Q: What does r2SCAN (our DFT code, on VASP's structure) give for the aluminum dopant replacing silicon at site 1 of atomic plane 3 (coordinated by 4 Si) at the interface between silicon and amorphous Ti0.50Si0.50, sample 2?
A: The energy of segregation from the bulk is -1.07 eV and the change in electron barrier height (ΔΦB,n) is 0.247 eV.

Task: estimate the HSE06 (VASP, unrelaxed) result for wide sample 1 of the Si/amorphous Ti0.50Si0.50 interface with As in place of Si at site 7 of layer 2 (surrounded by 2 Ti and 4 Si).
Answer: energy of segregation from the bulk -0.51 eV and change in electron barrier height (ΔΦB,n) -0.115 eV

Q: What does r2SCAN (VASP, relaxed) give for Ga for Si in plane 2 (site 3, with 2 Ti and 4 Si as neighbours) at a contact of amorphous Ti0.50Si0.50 on Si, sample 14?
A: The energy of segregation from the bulk is -1.36 eV, the change in electron barrier height (ΔΦB,n) is 0.100 eV and the change in volume relative to the undoped structure is 0.877 Å³.

Q: What does HSE06 (our DFT code, unrelaxed) give for the aluminum dopant replacing silicon at site 3 of atomic plane 2 (coordinated by 4 Si) at the interface between silicon and amorphous Ni0.50Si0.50, sample 4?
A: The energy of segregation from the bulk is -0.15 eV and the change in electron barrier height (ΔΦB,n) is 0.313 eV.

Task: estimate the r2SCAN (VASP, unrelaxed) result for substitutional As at the Ge site with 6 Ti and 1 Si neighbours (site 6) in the amorphous layer of the a-Ti0.62(Si,Ge)0.38/Si0.5Ge0.5 contact (sample 2).
Answer: energy of segregation from the bulk -1.28 eV and change in electron barrier height (ΔΦB,n) -0.011 eV

Q: What does r2SCAN (VASP, unrelaxed, k points: 4, spin orbit: False) give for the Sb dopant occupying Si site 3 in plane 1 of an amorphous Ti0.50Si0.50 contact to Si (4 Ti and 2 Si nearest neighbors, sample 7)?
A: The energy of segregation from the bulk is -1.27 eV and the change in electron barrier height (ΔΦB,n) is -0.089 eV.

Q: What does HSE06 (VASP, unrelaxed, k points: 2) give for Ga-doped a-Ni0.50(Si,Ge)0.50/Si0.5Ge0.5 contact sample 1 (dopant on Si site 2, plane 2, coordination: 2 Ge + 2 Si)?
A: The energy of segregation from the bulk is -0.48 eV and the change in electron barrier height (ΔΦB,n) is 0.425 eV.

Q: What does HSE06 (our DFT code, unrelaxed, k points: 2) give for the boron dopant replacing silicon at site 1 of atomic plane 1 (coordinated by 4 Si) at the interface between silicon and amorphous Ni0.50Si0.50, sample 3?
A: The energy of segregation from the bulk is -0.17 eV and the change in electron barrier height (ΔΦB,n) is 0.319 eV.

Task: estimate the HSE06 (VASP, unrelaxed, k points: 2) result for the P_Si point defect in layer 2 of Si0.5Ge0.5/a-Ti0.62(Si,Ge)0.38 interface sample 2 (site 3, coordination environment: 1 Ti, 2 Ge, 2 Si).
Answer: energy of segregation from the bulk -0.55 eV and change in electron barrier height (ΔΦB,n) -0.260 eV

Task: estimate the r2SCAN (our DFT code, on VASP's structure) result for the C-for-Ge substitution at plane 2, site 5 (3 Ge + 1 Si coordination) in wide sample 9 of the a-Ti0.50(Si,Ge)0.50-on-Si0.5Ge0.5 contact.
Answer: energy of segregation from the bulk 0.36 eV and change in electron barrier height (ΔΦB,n) 0.024 eV

Q: What does HSE06 with spin–orbit coupling give for Sn in a void on the film side of the a-Ti0.50Si0.50/Si interface (wide sample 7, site 2, coordinated by 3 Ti and 6 Si)?
A: The energy of segregation from the bulk is 0.24 eV and the change in electron barrier height (ΔΦB,n) is 0.029 eV.

Q: What does HSE06 with spin–orbit coupling give for Ga substituting for Ge in plane 1 at the interface of amorphous Ti0.33(Si,Ge)0.67 on Si0.5Ge0.5 (site 3, with 1 Ti, 2 Ge and 1 Si neighbors, sample 2)?
A: The energy of segregation from the bulk is -0.4 eV and the change in electron barrier height (ΔΦB,n) is 0.157 eV.

Task: estimate the r2SCAN (our DFT code, unrelaxed, cells: 2) result for a-Ti0.50Si0.50/Si (wide contact sample 1, dopant: P_Si, plane 5, site 8, NN: 4 Si).
Answer: energy of segregation from the bulk -0.22 eV and change in electron barrier height (ΔΦB,n) -0.418 eV

Task: estimate the HSE06 (our DFT code, unrelaxed, k points: 2) result for the boron dopant replacing silicon at site 2 of atomic plane 3 (coordinated by 4 Si) at the interface between silicon and amorphous Ti0.50Si0.50, sample 16.
Answer: energy of segregation from the bulk -0.56 eV and change in electron barrier height (ΔΦB,n) 0.437 eV

Task: estimate the HSE06 with spin–orbit coupling result for Sn for Si in plane 5 (site 1, with 4 Si as neighbours) at a contact of amorphous Mo0.33Si0.67 on Si, sample 3.
Answer: energy of segregation from the bulk 0.12 eV and change in electron barrier height (ΔΦB,n) -0.051 eV

Q: What does HSE06 (VASP, unrelaxed, k points: 2) give for the B dopant occupying Si site 1 in plane 1 of an amorphous Co0.50Si0.50 contact to Si (3 Co and 2 Si nearest neighbors, sample 1)?
A: The energy of segregation from the bulk is -0.68 eV and the change in electron barrier height (ΔΦB,n) is -0.02 eV.

Q: What does HSE06 with spin–orbit coupling give for Se for Si in plane 5 (site 4, with 4 Si as neighbours) at a contact of amorphous Ti0.50(Si,Ge)0.50 on Si0.5Ge0.5, wide sample 5?
A: The energy of segregation from the bulk is -0.64 eV and the change in electron barrier height (ΔΦB,n) is -0.662 eV.

Task: estimate the HSE06 with spin–orbit coupling result for a-Ti0.33(Si,Ge)0.67/Si0.5Ge0.5 (contact sample 1, dopant: B on Ge, plane 2, site 3, NN: 1 Ge, 3 Si).
Answer: energy of segregation from the bulk -0.26 eV and change in electron barrier height (ΔΦB,n) 0.557 eV

Task: estimate the r2SCAN (our DFT code, on VASP's structure) result for Sb-doped a-Ti0.50(Si,Ge)0.50/Si0.5Ge0.5 contact sample 12 (dopant on Si site 2, plane 3, coordination: 2 Ge + 2 Si).
Answer: energy of segregation from the bulk -0.83 eV and change in electron barrier height (ΔΦB,n) -0.850 eV

Task: estimate the r2SCAN (VASP, relaxed) result for the phosphorus dopant replacing silicon at site 2 of atomic plane 4 (coordinated by 4 Si) at the interface between silicon and amorphous Co0.50Si0.50, sample 1.
Answer: energy of segregation from the bulk -0.61 eV, change in electron barrier height (ΔΦB,n) -0.570 eV and change in volume relative to the undoped structure -1.22 Å³

Q: What does r2SCAN (our DFT code, on VASP's structure, spin orbit: False) give for the antimony dopant replacing silicon at site 4 of atomic plane 3 (coordinated by 4 Si) at the interface between silicon and amorphous Mo0.33Si0.67, sample 2?
A: The energy of segregation from the bulk is -0.77 eV and the change in electron barrier height (ΔΦB,n) is -0.486 eV.

Q: What does r2SCAN (VASP, unrelaxed, k points: 4, spin orbit: False) give for the Sn-doped a-Ti0.33(Si,Ge)0.67/Si0.5Ge0.5 junction (dopant in place of Ge at film site 1, adjacent to 1 Ti and 4 Ge, sample 2)?
A: The energy of segregation from the bulk is -0.37 eV and the change in electron barrier height (ΔΦB,n) is -0.02 eV.

Task: estimate the r2SCAN (VASP, unrelaxed) result for the antimony dopant replacing germanium at site 1 of atomic plane 3 (coordinated by 4 Ge) at the interface between germanium and amorphous Ti0.50Ge0.50, sample 2.
Answer: energy of segregation from the bulk -0.41 eV and change in electron barrier height (ΔΦB,n) -0.512 eV

Q: What does HSE06 with spin–orbit coupling give for the arsenic dopant replacing germanium at site 1 of atomic plane 3 (coordinated by 4 Ge) at the interface between germanium and amorphous Ti0.50Ge0.50, sample 2?
A: The energy of segregation from the bulk is -0.7 eV and the change in electron barrier height (ΔΦB,n) is -0.371 eV.